| Crystal | Space group | System | Theory | Near-Fermi-level density of states (DOS, window half-width ≈ 0.2 eV) [states/eV per atom] |
|---|---|---|---|---|
| MoNi2 (001) | Cmcm, No. 63 | d_slab = 8.3 Å | WC | 0.942 |
| VMo (111) | Fd-3m, No. 227 | d_slab = 10.5 Å | r²SCAN | 0.972 |
| Hf5Ru4Ni | P4/mmm, No. 123 | - | GAM | 0.594 |
| Y4ScAg5 | P4/mmm | - | HSEsol | 0.517 |